First-principles data

Calculations on Pt (Fm-3m) (in shear on (111) along [-1-12], other stresses relaxed) with r²SCAN (remark: a lower, probably false magnetic state was set aside) yield a shear modulus (at small strain) of 45 GPa.
With r²SCAN, we obtain for Al2O3 (alumina) (R-3c) (corundum-type structure, in shear on (01-12) along [01-1-1], other stresses relaxed) a shear modulus (at small strain) of 193 GPa.
With r²SCAN, we obtain for RuAl (ruthenium aluminide) (Pm-3m) (in shear on (123) along [-1-11], other stresses relaxed) a shear modulus (at small strain) of 103 GPa.
With r²SCAN, we obtain for Si (silicon) (Fd-3m) (in shear on (001) along [100], other stresses relaxed) a shear modulus (at small strain) of 83 GPa.
With r²SCAN, we obtain for WSi2 (tungsten disilicide) (I4/mmm) (C11b structure, in shear on (110) along [1-11], other stresses relaxed) a shear modulus (at small strain) of 206 GPa.
With r²SCAN, we obtain for Ga2O3 (gallium oxide) (C2/m) (β-gallia-type structure, axes b < c < a, β = 104°, in shear on (100) along [00-1], other stresses relaxed) a shear modulus (at small strain) of 85 GPa.
With r²SCAN, we obtain for MoSi2 (molybdenum disilicide) (I4/mmm) (C11b structure, in shear on (011) along [100], other stresses relaxed) a shear modulus (at small strain) of 205 GPa.
With r²SCAN, we obtain for Ir (iridium) (Fm-3m) (in shear on (110) along [001], other stresses relaxed) a shear modulus (at small strain) of 278 GPa.
With r²SCAN, we obtain for Cu (copper) (Fm-3m) (in shear on (110) along [1-10], other stresses relaxed) a shear modulus (at small strain) of 29.1 GPa.
With r²SCAN, we obtain for Ta (Im-3m) (in shear on (110) along [1-10], other stresses relaxed) a shear modulus (at small strain) of 50 GPa.
Calculations on AlN (P63mc) (wurtzite structure, in shear on (11-22) along [11-2-3], other stresses relaxed) with r²SCAN yield a shear modulus (at small strain) of 141 GPa.
With r²SCAN, we obtain for TiN (titanium nitride) (Fm-3m) (in shear on (001) along [110], other stresses relaxed) a shear modulus (at small strain) of 184 GPa.
With r²SCAN, we obtain for Mo (molybdenum) (Im-3m) (in shear on (112) along [-1-11], other stresses relaxed) a shear modulus (at small strain) of 135 GPa.
With r²SCAN, we obtain for NiAl (Pm-3m) (in shear on (123) along [-1-11], other stresses relaxed) a shear modulus (at small strain) of 55 GPa.
With r²SCAN, we obtain for Nb (niobium) (Im-3m) (in shear on (123) along [11-1], other stresses relaxed) a shear modulus (at small strain) of 24.2 GPa.
Calculations on GaN (gallium nitride) (P63mc) (wurtzite structure, in shear on (11-20) along [0001], other stresses relaxed) with r²SCAN yield a shear modulus (at small strain) of 97 GPa.
With r²SCAN, we obtain for NiSi (Pnma) (MnP-type structure, axes b < a < c, in shear on (100) along [010], other stresses relaxed) a shear modulus (at small strain) of 140 GPa.
With r²SCAN, we obtain for MgO (Fm-3m) (in shear on (111) along [1-10], other stresses relaxed) a shear modulus (at small strain) of 124 GPa.
Calculations on SiO2 (P3121) (α-quartz structure, in shear on (0001) along [-12-10], other stresses relaxed) with r²SCAN (remark: the indices depend on the axes' setting, which may be turned 180° about c from the usual one) yield a shear modulus (at small strain) of 50 GPa.
With r²SCAN, we obtain for LiTaO3 (lithium tantalate) (R3c) (LiNbO3-type structure, in shear on (0001) along [1-100], other stresses relaxed) a shear modulus (at small strain) of 99 GPa.
With r2SCAN+rVV10, we obtain for C (carbon) (P63/mmc) (graphitic structure, in shear on (0001) along [2-1-10], other stresses relaxed) a shear modulus (at small strain) of 4.50 GPa.
Calculations on Al3Sc (scandium trialuminide) (Pm-3m) (L12 structure, in shear on (111) along [11-2], other stresses relaxed) with r²SCAN yield a shear modulus (at small strain) of 85 GPa.
With r²SCAN, we obtain for Ru (ruthenium) (P63/mmc) (in shear on (10-10) along [-12-10], other stresses relaxed) a shear modulus (at small strain) of 202 GPa.
Calculations on Si3N4 (silicon nitride) (P63/m) (β-Si3N4-type structure, in shear on (11-20) along [0001], other stresses relaxed) with r²SCAN yield a shear modulus (at small strain) of 110 GPa.
With r²SCAN, we obtain for WC (P-6m2) (WC-type structure, in shear on (0001) along [1-100], other stresses relaxed) a shear modulus (at small strain) of 318 GPa.
With r²SCAN, we obtain for SiC (silicon carbide) (P63mc) (4H polytype, in shear on (10-10) along [0001], other stresses relaxed) a shear modulus (at small strain) of 173 GPa.